Formula	Space group	System	Theory	Remark	Result
perovskite CaTiO3:Ba,Hf (2 Ba_Ca + 2 Hf_Ti per 8 f.u.)	-	single SQS, fully relaxed, space group Cc, pseudocubic a ≤ b ≤ c	DFT-LDA	not checked against measurements	unit-cell edge length a 3.857 Å; length of lattice vector b 3.857 Å; unit-cell edge length c 3.906 Å; cell volume divided by the number of formula units 58.10 Å³
4H-SiC(000-1), with one H on each top C atom, after replacing 1.0 H per nm² by F	-	0.98 nm² cell	rev-vdW-DF2//r2SCAN+rVV10	on the hexagonally stacked one of this polytype's two terraces; r2SCAN+rVV10 missed its lab check on level shifts	ΔV_vac relative to the unmodified surface, referenced to the bulk-like potential in the slab interior 0.40 eV
tetragonal copper dialuminide	#140	osmium diffusing by the vacancy mechanism, substitutional on the Al site, paired with V_Al	RPBE on r2SCAN geometries	not checked against measurements	vacancy–solute binding energy, positive for attraction 0.23 eV
bare SrO-terminated tetragonal SrTiO3(001) after adsorption of 7.4 HF per nm²	-	removal of one surface atom as TiF4(g), 1.21 nm² surface cell	RPBE//r2SCAN+rVV10	not checked against measurements; a rebuilt layer, which a real surface needn't reach; an upper bound	E_removal (easiest site found, any ligands from the surface) 3.81 eV